Sb4Ta2O11 in #2 ((001) biaxial strain, ε∥ = +3%, ε⊥ = 0) was studied in PBEsol, where its calculated smallest direct gap equals 2.635 eV.
TaMnAl2 in P4/mmm was studied in PET-OMat-S (machine-learned potential), where its bulk modulus equals 135 GPa.
MgNi2O3 (magnesium nickel oxide) in #65 was studied in SCAN+rVV10 (remark: doubtful: it includes the strain energy of another functional's geometry), where its energy of formation equals -1.50 eV per atom.
Ni2CoGe in F-43m was studied in r2SCAN, where its volume equals 11.0 Å³ per atom.
Within r2SCAN, ordered Cs2Na0.5Li0.5BP2 in #8 is found to have a hole mass (harmonic mean over directions) of 1.372 m_e and a median energy of the optical transitions of 4.618 eV.
Within PBEsol, GaBSi4As2 in #82 is found to have a volume of 18.7 Å³ per atom.
the La-Ag-Zn-Al compound La4AgZn2Al in #12 (atomic ordering with R-3m symmetry) was studied in PBEsol, where its volume equals 25.8 Å³ per atom.
C6H18Cr2N12 in #148 (+1.6% axial strain in the [1-100] direction) was studied in HSE06 (remark: doubtful), where its hole mass (harmonic mean over directions) equals 6.432 m_e.